First-principles data

## Ag$_4$SrPSb in R3m, (0001) biaxial strain, ε$_∥$ = -3%, ε$_⊥$ = 0
DFT (PBEsol) results
density of states within about 0.2 eV of the Fermi energy: 0.192 states/eV per atom
strain energy E$_s$: 25.94 meV per atom
mean biaxial stress (tension positive): -7.105 GPa

## TaNb3C4 in P-6m2
DFT (PBE) results
remark: doubtful
density of states within about 0.2 eV of the Fermi energy: 0.432 states/eV per atom